Simulation summary

r²SCAN+SOC run on Ti5WGe2Si2 (100) (Cmmm), 3.5 Å film finished: DOS within ~0.2 eV of E_F = 1.147 states/eV per atom
SevenNet-l3i5 (machine-learned potential) run on Sr2SeBr2, point defect S_Br in a sheet, 1 in 14 finished: substitution energy E_sub = 1.96 eV
r²SCAN+rVV10 run on W3MoS2Se6 (P-6m2), neutral point defect S_i, 36-atom cell finished: max. displacement of host atoms = 1.505 Å
mTASK run on Mg4Ag2InGaS8 (Amm2) finished: median photon energy of the optical transitions = 8.802 eV
MACE-MPA-0 (machine-learned potential) run on HfGeSe (P4/nmm), (100) surface, 11.1 Å film finished: surface energy γ = 1.16 J/m^2
HSE12s run on MgAg8Sn2 (C2/m) finished: DOS within ~0.4 eV of E_F = 0.233 states/eV per atom
PET-OMat-S (machine-learned potential) run on RuRh2Co2Al5 (010) (Cm), 8.2 Å film finished: surface energy γ = 2.06 J/m^2
BEEF-vdW run on In6AlAs6Sb (Cm), point defect Sn_As (site 2 of 6), 1 in 18 finished: substitution energy E_sub = 1.28 eV
PBEsol+DMFT run on Nb3MnS6 (P6322), Cr substituting for Mn, 1 in 4 finished: long-time d-shell moment in the paramagnet (maximum over sites) = 4.281 μ_B, maximum equal-time d-shell moment = 4.348 μ_B
r²SCAN run on CdZn4S2Se3 (100) (Imm2), 7.9 Å film finished: surface energy γ = 0.42 J/m^2
HSE06 run on Cs2VOF5 (100) (I4mm), 12.4 Å film (remark: doubtful: the run may have ended in a false, metastable or unconverged electronic or spin state) finished: EA = 4.43 eV
HSE03 run on MgMnAu2, (110)-oriented film, about 9 Å thick, with Cd for the outermost Mg finished: DOS within ~0.2 eV of E_F = 0.351 states/eV per atom, maximum site-projected spin moment = 4.566 μ_B
HSE06 run on Y2RhNi3Ga4 (C222), point defect Hg_Ga (site 1 of 3), 1 in 12 (remark: doubtful: it includes the strain energy of another functional's geometry) finished: substitution energy E_sub = 1.19 eV
HSE06 run on AlN (110) (P42/mnm), 16.8 Å film finished: computed E_gap = 3.64 eV; vs expt.: bulk AlN (2H, P63mc): band gap 6.05 eV (direct)
HSE06 run on Mg2CuTeO6 (P1), neutral point defect V_O (site 6 of 6), 30-atom cell (remark: doubtful) finished: computed largest gap near E_F = 2.161 eV
HSE06 run on Ga2AlAsSe3 (010) (Cm), 5.8 Å film (remark: doubtful: the cell's symmetry or starting geometry may have kept it from a lower structure) finished: EA = 4.20 eV
LDA run on Nb3In (P4/mmm) finished: DOS within ~0.4 eV of E_F = 0.682 states/eV per atom
PBEsol run on rock-salt InN (Fm-3m), Fe substituting for In, 1 in 16 (remark: doubtful: the moment doesn't fit the electron count, so bands are partly filled on this k-mesh) finished: DOS within ~0.4 eV of E_F = 0.171 states/eV per atom, spin polarization ratio near the Fermi energy = -39.42 %, net spin magnetisation per cell = 4.888 μ_B, maximum site-projected spin moment = 3.739 μ_B
SevenNet-0 (machine-learned potential) run on Mg2Ga5 (I4/mmm), neutral point defect Ga_Mg, 28-atom cell, Mg-rich finished: defect formation enthalpy ΔH_f = 0.59 eV
r²SCAN run on W2Mo2Co (P1) finished: net magnetization = 0.44 μB per atom
HSE06 run on La2NSeF (110) (C2/m), 3.8 Å film (remark: doubtful: the cells may differ in a second way, such as a distortion that only some of them made, so their differences needn't come from the stated change) finished: EA = 1.66 eV
PBEsol run on SrMoF6 (Fm-3m), (001) surface, 13.0 Å film finished: computed E_gap = 0.00 eV
PBEsol run on Sr4Zn3Ga (Pmm2), neutral point defect V_Ga, 32-atom cell, from the pure elements finished: defect formation enthalpy ΔH_f = 1.21 eV
HSEsol run on Zn2GaPN4 (I-4) finished: m_e* = 0.31 m_0
SOGGA run on Cu8Si (I4/mmm) (remark: doubtful: it includes the strain energy of another functional's geometry) finished: enthalpy of formation = -0.08 eV atom⁻¹
r²SCAN run on Ti2WAl (Fm-3m) finished: computed E_gap = 0.00 eV
PET-OMAD-S+D3(BJ) (machine-learned potential) run on Sb4Te4SeS3 (P1) finished: enthalpy of formation = -0.18 eV atom⁻¹
BEEF-vdW run on Au2InSn, (100)-oriented film, about 8 Å thick ({11-20} on the underlying hexagonal axes), with Sb for the outermost In finished: work function φ = 4.73 eV
HSE06 run on stannite Cu2ZnSnSe4 (remark: doubtful) finished: computed largest gap near E_F = 0.645 eV; vs expt.: Cu2ZnSnSe4 (tetragonal, I-4): band gap 1.0 eV
HSE12s run on Pd3CuZn (001) (Cmcm), 8.1 Å film finished: DOS within ~0.2 eV of E_F = 0.213 states/eV per atom
r²SCAN run on Hf4VN4 (110) (I4/m), 19.5 Å film finished: mean nearest-neighbor separation = 2.138 Å, film thickness measured between the outermost atomic centers = 18.53 Å, minimum atomic pair distance r_min = 2.058 Å
PBEsol run on MnS (Cmc21), Sb substituting for S, 1 in 16 (remark: doubtful) finished: net spin magnetisation per cell = 0.283 μ_B, maximum site-projected spin moment = 3.745 μ_B